Computed values

crystal & method & remark & result \\
\hline
a-Zn0.64Sn0.19Si0.17O1.36 & r2SCAN with HSE06's shift & a learned potential made the glass & n at 633 nm 1.924 \\
amorphous Si50Mg45B5 oxynitride with 44% N & r2SCAN with HSE06's shift & a learned potential made the glass & calculated Tauc optical gap 4.68 eV; n at 633 nm 1.787 \\
a-As0.22Se0.57S0.21 & r2SCAN & a learned potential made the glass & dielectric constant κ (static) 8.74 \\
a-Ag0.05Si0.11Te0.84 & r2SCAN with HSE06's shift & a learned potential made the glass & n at 1550 nm 4.387 \\